First-principles data

Task: estimate the hybrid DFT (HSE06) result for beryllium replacing aluminum in aluminum arsenide (charge -1).
Answer: distance from Be to As (the 4 nearest As) 2.31 Å and stretching force constant between Be and As (the 4 nearest As) 3.5 eV/Å²